Simulation summary

At the r2SCAN+rVV10 level, CaCl₈Ga₂ (C2/c, No. 15) shows a Ga–Cl nearest-neighbor distance of 2.18 angstrom and a Ca–Cl nearest-neighbor distance of 2.84 angstrom.

According to r²SCAN, O₇PaRbV₂ (P4/mmm, No. 123) has a V–O nearest-neighbor distance of 1.64 angstrom, a Pa–O nearest-neighbor distance of 2.44 angstrom and a Rb–O nearest-neighbor distance of 3.04 angstrom.